Simulation summary

Crystal  Symmetry  System  Functional  Remark  Result
Zn₄P₆N₁₂Se  I4̄3m, No. 217  -  B3PW91  -  calculated widest gap near the Fermi level 6.109 eV; calculated gap between filled and empty levels 6.109 eV
MnAu₂Ag₆  P1̄, No. 2  -  PBEsol+DMFT  -  calculated band gap 0.00 eV
TaW7  R-3m  -  r2SCAN  -  density of states within about 0.4 eV of the Fermi level 0.346 states/eV per atom
Sc₃CP(110)  Cmcm, No. 63  slab thickness = 6.6 Å  AM05  doubtful: it includes the strain energy of another functional's geometry  surface energy 1.89 J/m2
Ca₂ZnGa₃Al₄  P4̄m2, No. 115  neutral antisite aluminum on the gallium sublattice (Al_Ga) (4-fold site), supercell size: 30 atoms  PBEsol  -  density of states within about 0.4 eV of the Fermi level 0.270 states/eV per atom
TiTaGe  I4/mmm, No. 139  -  PBEsol  without LO-TO splitting  top optical phonon 275 cm-1
Na₂FeSe₂  Ibam, No. 72  aluminum-on-iron substitution (Al_Fe), substitution level 1/6  PBEsol  not the ground state  net spin moment of the cell 19 μB; largest spin moment on one atom 3.152 μB
SrMg₂Rh₂  I4/mmm, No. 139  lithium-on-magnesium substitution (Li_Mg), substitution level 1/10  r2SCAN  -  substitution energy 0.98 eV
WAl₅  P6₃22, No. 182  iron-on-aluminum substitution (Fe_Al) (site 2 of 3), substitution level 1/40  PBEsol  -  density of states within about 0.4 eV of the Fermi level 0.248 states/eV per atom; spin polarisation near the Fermi level -2.48 %; largest spin moment on one atom 2.159 μB
Ca3Y  P4/nmm  (001) surface, 21.5 Å film  r2SCAN+SOC  -  work function 2.82 eV
Ti3RhZn2  P4mm  neutral C interstitial, 24-atom cell, from the pure elements  MACE-MPA-0 (machine-learned potential)  -  defect formation energy -0.40 eV
Mn₂GaGe(110)  I4mm, No. 107  slab thickness = 7.7 Å  HSE06  -  work function 4.28 eV
Rh₄Ni(001)  Immm, No. 71  slab thickness = 6.6 Å  WC  doubtful: it includes the strain energy of another functional's geometry  surface energy 2.78 J/m2
TiNiCu₄Al₂  Pmmm, No. 47  neutral antisite nickel on the titanium sublattice (Ni_Ti), supercell size: 32 atoms  optB86b-vdW  -  density of states within about 0.4 eV of the Fermi level 0.547 states/eV per atom
Ba3Mn2WO9  P-3m1  neutral O vacancy (next to 1 Mn and 1 W), 30-atom cell  r2SCAN  doubtful: the moment doesn't fit the electron count, so bands are partly filled on this k-mesh  net spin moment of the cell 16.24 μB; largest spin moment on one atom 3.727 μB
FrMnBr₃  P6₃/mmc, No. 194  -  HSE06  not the ground state  calculated widest gap near the Fermi level 3.825 eV; calculated gap between filled and empty levels 3.825 eV; largest spin moment on one atom 4.651 μB
Ra₂SrPo₃(101̄0)  P3̄m1, No. 164  slab thickness = 13.1 Å  PBEsol  doubtful: the cell's symmetry or starting geometry may have kept it from a lower structure  calculated band gap 0.55 eV
InSiTe₃  P3̄1m, No. 162  niobium-on-silicon substitution (Nb_Si), substitution level 1/6  r2SCAN+rVV10  -  lattice constant a 7.141 Å; lattice constant c 6.912 Å; mean distance from the doped site to its 4 nearest neighbours 2.661 Å; change in volume per atom -2.761 %
La2Ru3Fe  R-3m  Ca substituting for La, 1 in 8  PBEsol+DMFT  -  largest lasting moment of a d shell in the paramagnet 2.255 μB; largest instantaneous moment of a d shell 2.606 μB
MoNiCu  P6̄m2, No. 187  -  PBEsol  -  calculated band gap 0.00 eV
Pt₄Au₃  R3̄m, No. 166  palladium-on-platinum substitution (Pd_Pt) (site 1 of 2), 25% Pd doping  PBEsol  -  density of states within about 0.4 eV of the Fermi level 0.996 states/eV per atom
AgCu₂AsSe₄  Fmm2, No. 42  -  r2SCAN+D3(BJ)-ATM  -  calculated band gap 0.00 eV
Mg₄Y₃Cu₂(001)  C2/m, No. 12  slab thickness = 7.6 Å  PBEsol  -  work function 3.24 eV
BiSbGe₂O₇  C2, No. 5  -  PBEsol  -  hole mass (harmonic mean over directions) 1.309 m_e